compound  space group  case  theory  remark  result
Al5PSb4 (11-20)  R3m, no. 160  film thickness 4.3 Å  DFT-HSE06  -  electron affinity (EA) 3.54 eV
Ni2PdTi3  P4/mmm, no. 123  -  DFT-PBEsol  -  bulk elastic modulus 169 GPa
CaCu6Mg6  C2/m, no. 12  substitutional Mn on the Cu site (site 2 of 2), 1/12 substitution  DFT-PBEsol  -  substitutional energy 0.93 eV
AgAs2AuCa2  P-6m2, no. 187  -  PET-MAD-S 1.6 (machine-learned potential)  -  Hill shear modulus 30.24 GPa; Young's modulus (Voigt–Reuss–Hill average) 77.81 GPa; C11 133.2 GPa; C12 66.29 GPa; C13 26.86 GPa; C33 77.21 GPa
Ga2LaNiRh (100)  P4/nmm, no. 129  film thickness 4.3 Å  HISS  -  WF 2.63 eV
Sn2PtSe6  P-31m  -  vdW-DF2  -  ΔH_f -0.31 eV per atom
CoGaRuV  P4mm, no. 99  neutral vanadium-on-Ru antisite defect, supercell of 32 atoms  DFT-r2SCAN  doubtful: the result may have an error that comes from the set-up or the analysis  average outward relaxation of the first-neighbor shell around the defect -0.005 angstrom
α-trigermanium tetranitride  -  substitutional vanadium on the Ge site (site 2 of 2), 1/12 substitution  DFT-HSE06  doubtful: it includes the strain energy of another functional's geometry  substitutional energy -1.48 eV
InSSb3Te5  Cm, no. 8  free-standing 2D crystal, layer count 3  vdW-DF3-opt2  doubtful  electron affinity (EA) 5.09 eV
HfS2Se2Ta  P2/m, no. 10  free-standing 2D crystal, layer count 2  r2SCAN+D3(BJ)  -  cleaving energy 0.42 J/m²
TiPd4  I4/m  (110) surface, 8.7 Å film  r2SCAN+SOC  -  WF 4.38 eV
NaLiTe  Pnma  (010) surface, 6.8 Å film  DFT-HSE06  -  calculated min. direct gap 2.800 eV
Ag5Al3  -  film with its surfaces parallel to the (100) planes, ~9 Å thick ({103} of the parent tetragonal lattice), outermost Ag replaced by Au  DFT-HSE06  -  calculated band gap 0.00 eV
MnMo2Ti  F-43m, no. 216  -  DFT-r2SCAN  -  unit-cell edge length a 6.117 angstrom
BaGa  P63/mmc, no. 194  -  DFT-HSE06  -  mean density of states in a window of roughly ±0.4 eV centred on E_F 0.822 states/eV per atom
As3Mo2P5W2  Cm, no. 8  neutral Mo-on-W antisite defect (next to 3 As and 4 P), supercell of 36 atoms  MVS  -  mean density of states in a window of roughly ±0.4 eV centred on E_F 0.193 states/eV per atom